First-principles data

tetragonal molybdenum trisulfide (space group #130) by r2SCAN+D3(BJ) => formation energy -0.54 eV per atom; vs experiment: MoS3 (phase not stated): formation enthalpy = -257.3 kJ/mol (298 K)
tetragonal Mg₄As₂O (space group #139) by HSE06 hybrid DFT => formation energy -1.26 eV per atom